Computed values

Formula & Symmetry & Case & Functional & Density of states within about 0.4 eV of the Fermi level [states/eV per atom] \\
\hline
CsBiRe2O8 & P-3m1, no. 164 & -1.5% biaxial strain in the (0001) plane & LDA & 0.423 \\